First-principles data

When MgLaScO4 [I4mm] is calculated with HSE06 hybrid DFT, the calculated lowest direct band-gap energy E_dir is 4.501 eV.
We ran r2SCAN meta-GGA on antiperovskite Cr3GaN (biaxial ε_∥ = -3.6%, (001) plane) and found that its calculated band gap is 0.00 eV.
When tetragonal Ge2NbZrO6 [P4/mmm, No. 123] is calculated with DFT (PBEsol), the formation energy is -1.97 eV atom⁻¹.
We ran DFT (PBE) on orthorhombic WSiO4 [Pnc2, No. 30] and found that its formation energy is -1.96 eV atom⁻¹.
We ran PBE+D3(BJ) on TiW2NbS8 [P3m1] (-1% biaxial strain in the (0001) plane) and found that its V/N is 17.6 Å^3/atom.
When AgFeMnO4 [Imma] is calculated with DFT (PBE) (remark: not the ground state), the density of electronic states g(E) within roughly 0.4 eV on either side of the Fermi level is 0.513 states/eV per atom, the spin polarization around the Fermi energy is -10.08 % and the largest single-site spin moment (m_max) is 3.594 Bohr magnetons.
When orthorhombic BaMnPbBi [Imm2, No. 44] (+1.2% axial strain in the [001] direction) is calculated with DFT (PBE), the V/N is 33.1 Å^3/atom.
When trigonal Al3As2Sb [P3m1, No. 156] is calculated with DFT (PBE), the hole effective mass (harmonic mean over directions) is 0.217 m_0, the G_H is 35.06 GPa, the VRH Young's modulus is 87.93 GPa, the C11 is 111.5 GPa and the C12 is 35.50 GPa.
We ran PW91 on trigonal FePtNi2 [P3m1, No. 156] and found that its density of electronic states g(E) within roughly 0.2 eV on either side of the Fermi level is 1.184 states/eV per atom, its average Fermi velocity is 2.614 10⁵ m/s, its spin polarization around the Fermi energy is -67.29 % and its largest single-site spin moment (m_max) is 2.779 Bohr magnetons.
We ran optB88-vdW on hexagonal WMoS2Se2 [P-6m2, No. 187] (remark: without LO-TO splitting) and found that its highest optical phonon frequency at Γ is 438 cm-1.
We ran PET-OMat-S (machine-learned potential) on tetragonal Mn3Rh3Sn2 [P4mm, No. 99] and found that its lowest zone-center optical phonon frequency (negative if imaginary) is 95.36 cm-1.
We ran DFT (PBE) on rhombohedral Ru4Ge3Si [R3, No. 146] and found that its G_H is 85.42 GPa, its VRH Young's modulus is 221.5 GPa, its C11 is 317.6 GPa, its C12 is 124.0 GPa, its C13 is 101.5 GPa and its C33 is 344.8 GPa.